Computed values

formula, space group, case, functional, remark, result
CoNiGe, "P-62m, hexagonal", -, HSE06, doubtful: it includes the strain energy of another functional's geometry, E_form 0.06 eV atom⁻¹
LaBiO2I2, P4mm, -, sX-LDA, -, median photon energy of the optical transitions 5.984 eV
BiGaSe₃, "P-1, triclinic", "neutral gallium monovacancy, 30-atom supercell", r2SCAN, -, maximum site-projected spin moment 0.195 Bohr magnetons
HfSe, "P6₃/mmc, hexagonal", "neutral hafnium monovacancy, 36-atom supercell", r²SCAN+SOC, -, density of states N(E) averaged over approximately E_F ± 0.4 eV 0.332 states/eV per atom